Simulation summary

Task: estimate the DFT (r2SCAN) result for La5Si2B8 (P4/mbm).
Answer: Vzz(Si) 1.12 ×10²¹ V/m² and η of the EFG at Si 0.30

Task: estimate the DFT (r2SCAN) result for V4Rh5 (I4/mmm).
Answer: Vzz(V) -1.45 ×10²¹ V/m², η of the EFG at V 0.80, V quadrupolar coupling magnitude 1.82 MHz and V NQR frequency ν_NQR (highest line) 0.364 MHz

Task: estimate the r2SCAN+rVV10 result for C10H5Cl4NS2 (P2_1).
Answer: Vzz(N) -8.66 ×10²¹ V/m², η of the EFG at N 0.14, N quadrupolar coupling magnitude 4.28 MHz and N NQR frequency ν_NQR (highest line) 3.36 MHz

Task: estimate the DFT (r2SCAN) result for MnCu7Al4 (P-1).
Answer: Vzz(Mn) -1.24 ×10²¹ V/m², η of the EFG at Mn 0.35, Mn quadrupolar coupling magnitude 9.92 MHz and Mn NQR frequency ν_NQR (highest line) 2.91 MHz

Task: estimate the DFT (r2SCAN) result for Hf4NiZn3 (P4/mmm).
Answer: Vzz(Ni) -1.64 ×10²¹ V/m², η of the EFG at Ni 0.00, Ni quadrupolar coupling magnitude 6.42 MHz and Ni NQR frequency ν_NQR (highest line) 3.21 MHz

Q: What does DFT (r2SCAN) give for BaCa4Mg5 (P4/mmm)?
A: The Vzz(Ba) is -8.09 ×10²¹ V/m², the η of the EFG at Ba is 0.00, the Ba quadrupolar coupling magnitude is 46.2 MHz and the Ba NQR frequency ν_NQR (highest line) is 23.1 MHz.

Q: What does r2SCAN+rVV10 give for RbK2GaSb2 (Ibam)?
A: The Vzz(Sb) is -23.3 ×10²¹ V/m², the η of the EFG at Sb is 0.52, the Sb quadrupolar coupling magnitude is 306 MHz and the Sb NQR frequency ν_NQR (highest line) is 87.8 MHz.

Q: What does DFT (r2SCAN) give for Y3CuIn3Ge2 (P-62m)?
A: The Vzz(In) is -7.42 ×10²¹ V/m², the η of the EFG at In is 0.44, the In quadrupolar coupling magnitude is 139 MHz, the In NQR frequency ν_NQR (highest line) is 22.7 MHz, the Vzz(Ge) is -10.4 ×10²¹ V/m² and the η of the EFG at Ge is 0.00.

Task: estimate the r2SCAN+rVV10 result for La2OSe2 (Pnma).
Answer: Vzz(O) -0.33 ×10²¹ V/m², η of the EFG at O 0.18, O quadrupolar coupling magnitude 0.202 MHz and O NQR frequency ν_NQR (highest line) 0.060 MHz

Q: What does r2SCAN+rVV10 give for C15H12N4S (P-1)?
A: The Vzz(S) is 20.7 ×10²¹ V/m², the η of the EFG at S is 0.75, the S quadrupolar coupling magnitude is 34.8 MHz and the S NQR frequency ν_NQR (highest line) is 18.9 MHz.

Task: estimate the r2SCAN+rVV10 result for BaAu2SiSeS3 (P1).
Answer: Vzz(Ba) -7.77 ×10²¹ V/m², η of the EFG at Ba 0.67, Ba quadrupolar coupling magnitude 44.3 MHz, Ba NQR frequency ν_NQR (highest line) 23.8 MHz, Vzz(Si) 0.60 ×10²¹ V/m² and η of the EFG at Si 0.58

Q: What does DFT (r2SCAN) give for PdRhTe3 (Cmc2_1)?
A: The Vzz(Pd) is -4.21 ×10²¹ V/m², the η of the EFG at Pd is 0.79, the Pd quadrupolar coupling magnitude is 67.2 MHz, the Pd NQR frequency ν_NQR (highest line) is 18.4 MHz, the Vzz(Rh) is -1.96 ×10²¹ V/m² and the η of the EFG at Rh is 0.80.

Task: estimate the DFT (r2SCAN) result for SrAuAl (P4/nmm).
Answer: Vzz(Sr) 1.45 ×10²¹ V/m², η of the EFG at Sr 0.00, Sr quadrupolar coupling magnitude 10.7 MHz, Sr NQR frequency ν_NQR (highest line) 1.78 MHz, Vzz(Al) -0.15 ×10²¹ V/m² and η of the EFG at Al 0.00

Task: estimate the r2SCAN+rVV10 result for Tl3AgU2S6 (C2/m).
Answer: Vzz(Ag) -2.88 ×10²¹ V/m² and η of the EFG at Ag 0.81

Q: What does r2SCAN+rVV10 give for AgBIF4 (C2/m)?
A: The Vzz(Ag) is 6.01 ×10²¹ V/m², the η of the EFG at Ag is 0.08, the Vzz(B) is -0.43 ×10²¹ V/m², the η of the EFG at B is 0.33, the B quadrupolar coupling magnitude is 0.421 MHz and the B NQR frequency ν_NQR (highest line) is 0.215 MHz.

Task: estimate the r2SCAN+rVV10 result for K2MgInCl6 (R-3m).
Answer: Vzz(Mg) 0.89 ×10²¹ V/m², η of the EFG at Mg 0.00, Mg quadrupolar coupling magnitude 4.27 MHz and Mg NQR frequency ν_NQR (highest line) 1.28 MHz